compound	symmetry	system	method	energy relative to the unstrained cell [meV/atom]	mean in-plane stress, positive in tension [GPa]
tetragonal ordered Sn0.25Ge0.75	P-4m2, tetragonal	+1% biaxial strain parallel to (001), zero out-of-plane strain	PET-OMAD-S (machine-learned potential)	1.916	1.177